When BS [R3m, No. 160] is calculated with rev-vdW-DF2, the heat of formation is -0.51 eV/atom.